Calculated properties

aqueous [CeF4(H2O)2]⁻, distorted octahedral, doublet by B3LYP-D4/C-PCM with no outer waters => shortest bonded Ce–F distance 2.235 angstrom, longest Ce–F bond length 2.300 angstrom, min. Ce–water bond length 2.757 angstrom, longest Ce–O(aqua) distance 2.811 angstrom